Calculated properties

Formula  Space group  System  Functional  V/N [Å3/atom]
orthorhombic Sn₄PdRhBa₂  Amm2, No. 38  at 1.5 GPa  BEEF-vdW  27.3
Hf2Zn3Si  Fmmm  -  r2SCAN meta-GGA  16.1
rhombohedral CoLa₂SrBaTe₂O₁₂  R3, No. 146  -  GGA-PBEsol  13.2
tetragonal BeLiNaGeSe₄  I4̄, No. 82  -0.5% uniaxial strain along [001]  r2SCAN meta-GGA  23.0